CCSD(T)//ωB97X-D3(BJ) gives gaseous SiH2ClI (name: chloroiodosilane) (remark: not checked against measurements) an adiabatic electron affinity of 0.73 eV and an anion vertical detachment energy of 2.44 eV.